First-principles data

[PBEsol] Ni4Mo in I4/m, +0.75% [110] uniaxial strain: average DOS within approximately ±0.2 eV of the Fermi level = 1.018 states/eV per atom, elastic strain energy = 0.394 meV atom⁻¹, stress along the uniaxial loading direction (positive for tension) = 1.728 GPa
[EAM (force field)] CuNi2Zr3 in P4/mmm: bulk modulus = 123 GPa
[LDA (VWN)] V3B4 in Immm: average DOS within approximately ±0.2 eV of the Fermi level = 0.417 states/eV per atom
[rev-vdW-DF2] Sn2MoS4Se2 in C2/m, (001) plane strained biaxially by -2%: atomic volume = 22.1 Å3/atom
[MACE-MPA-0 (machine-learned potential)] Mn13CoIr2 in P4/mmm: atomic volume = 11.7 Å3/atom
[r²SCAN] Ir4Mn3 in I4/mmm: magnetic moment per atom = 1.08 μ_B/atom
[PET-OMAD-S (machine-learned potential)] Mo2VZrN4 in P-1 (remark: doubtful: the cells may differ in a second way, such as a distortion that only some of them made, so their differences needn't come from the stated change): energy measured from that of the P2/m ordering with an unlike-pair fraction of 44% = -15.66 meV atom⁻¹
[RPA@r²SCAN] CaH2S2 in P-3m1: enthalpy of formation = -1.10 eV/atom
[PBEsol] AuBiO2 in P63/mmc: atomic volume = 18.2 Å3/atom
[LDA] Ti2P2O9 in P21/c, +1.6% [010] uniaxial strain (remark: doubtful): conduction-band effective mass = 4.81 m_e
[PBEsol] InPd2Zn in Fm-3m: elastic tensor component C44 = 62.52 GPa, isotropic Poisson ratio (VRH) = 0.430
[r²SCAN+D3(BJ)] GeClF3 in Cmc21, at 4 GPa: lowest q = 0 optical phonon frequency ν_opt (minus sign if imaginary) = -44.76 cm-1